Calculated properties

Compound, Symmetry, Method, Result
Ti3IrPdIn3 intermetallic, P-6, r2SCAN meta-GGA, magnetisation 0.007 T; spin polarisation at Fermi level -9 %
MgNi intermetallic, Pm-3m, r2SCAN meta-GGA, magnetisation 0.080 T; spin polarisation at Fermi level 42 %
titanium tantalum selenide TiTa2Se4, C2/m, r2SCAN meta-GGA, magnetisation 0.11 T; spin polarisation at Fermi level 36 %
niobium aluminum antimonide Nb6AlSb, Pm-3, r2SCAN meta-GGA, magnetisation 0.10 T; spin polarisation at Fermi level -16 %
TiRhSn intermetallic, P-62m, r2SCAN meta-GGA, magnetisation 0.072 T; spin polarisation at Fermi level 63 %
Sc4SiSe2, Cmcm, r2SCAN meta-GGA, magnetisation 0.052 T; spin polarisation at Fermi level 15 %
MnRh4AuGa2 intermetallic, P4/mmm, r2SCAN meta-GGA, magnetisation 0.56 T; spin polarisation at Fermi level -46 %
Ni5MnO4(BO3)2, Pmc21, r²SCAN+U, magnetisation 0.35 T; spin polarisation at Fermi level 100 %
C9H8CuN4O3, P-1, r²SCAN+rVV10, magnetisation 0.045 T
FeCoP, P-62m, r2SCAN meta-GGA, magnetisation 0.80 T; spin polarisation at Fermi level -54 %
Ca6Au2In, Immm, r2SCAN meta-GGA, magnetisation 0.004 T; spin polarisation at Fermi level -5 %
YNbFe10 intermetallic, Pmmm, r2SCAN meta-GGA, magnetisation 1.59 T; spin polarisation at Fermi level -44 %
Nb5Te8, C2/m, r²SCAN+rVV10, magnetisation 0.057 T; spin polarisation at Fermi level 39 %
actinium gallium neptunium oxide AcGaNpO6, P312, r²SCAN+U, magnetisation 0.087 T
MoFeAs2, Pmc21, r2SCAN meta-GGA, magnetisation 0.44 T; spin polarisation at Fermi level -12 %
sodium gallium chromium fluoride Na2GaCrF8, Cmmm, r²SCAN+U, magnetisation 0.23 T
Cr3Zn2N, P4132, r2SCAN meta-GGA, magnetisation 0.48 T; spin polarisation at Fermi level 40 %
potassium manganese fluoride K6MnF12, R-3, r²SCAN+U, magnetisation 0.17 T; spin polarisation at Fermi level -100 %
Mn2Co2NiIrGa2, P-4m2, r2SCAN meta-GGA, magnetisation 1.10 T; spin polarisation at Fermi level 42 %
Ag6Cu6Sb4SeS12, I-43m, r2SCAN meta-GGA, magnetisation 0.038 T; spin polarisation at Fermi level -80 %
cesium americium oxide Cs2Am3O6, C2/m, r2SCAN meta-GGA, magnetisation 0.86 T; spin polarisation at Fermi level 100 %
Sc2Mn2GeSiC, Cm, r2SCAN meta-GGA, magnetisation 0.035 T; spin polarisation at Fermi level 14 %
rubidium manganese ruthenium arsenide RbMnRuAs2, I-4m2, r2SCAN meta-GGA, magnetisation 0.27 T; spin polarisation at Fermi level -63 %
potassium thallium uranium chloride KTl2UCl8, P2/m, r²SCAN+rVV10, magnetisation 0.030 T
Fe2RhPt8 intermetallic, C2/m, r2SCAN meta-GGA, magnetisation 0.73 T; spin polarisation at Fermi level -18 %
calcium manganese plutonium oxide Ca2MnPuO6, R-3, r²SCAN+U, magnetisation 0.65 T
silver copper fluoride Ag5Cu3F12, P-62m, r²SCAN+U, magnetisation 0.18 T; spin polarisation at Fermi level -91 %
manganese(IV) selenite, P21/c, r²SCAN+U, magnetisation 0.28 T
Li4Mn3Fe3Sb2O16, P1, r²SCAN+U, magnetisation 0.12 T
Ti13Nb3 intermetallic, Amm2, r2SCAN meta-GGA, magnetisation 0.047 T; spin polarisation at Fermi level 7 %
cesium cerium plutonium sulfide Cs2Ce2PuS6, C2/m, r²SCAN+rVV10, magnetisation 0.19 T; spin polarisation at Fermi level 100 %
Y5Zn2Te2, Cmce, r²SCAN+rVV10, magnetisation 0.045 T; spin polarisation at Fermi level 60 %